- BaAgSn (P4/nmm): HSE06 N(E) within ~0.2 eV of E$_{F}$ 0.635 states/eV per atom